DFT results

LAK on r²SCAN geometries predicts that an O vacancy holding one H (charge 0; as H on metal; the missing O was bonded to 1 In, 1 Ga and 1 Zn; nearest metals Ga at 1.7 Å, Zn at 1.9 Å, Zn at 2.9 Å, In at 3.1 Å and In at 3.6 Å) in reduced-density amorphous InGaZnO₄ (ρ = 5.24 g cm⁻³) (remark: not checked against measurements; a learned potential made the glass; it may ionize in a larger cell) has a square root of the second central moment of the full EPR spectrum due to In, Ga and H hyperfine interactions of 462.8 mT, a square root of the second central moment of the full EPR spectrum due to In, Ga and H hyperfine interactions without the nucleus contributing most of 43.1 mT and a PR_spin (fraction of cell, ≈170 atoms) of 0.043.